We ran PET-MAD-S 1.6 (machine-learned potential) on Ge₂TeS₂ (#9) and found that its V/N is 36 A^3/atom.
We ran DFT-HSE06 on VCrNi₈ (#83) ((001) biaxial strain, ε = -2.4%) and found that its V/N is 10 A^3/atom.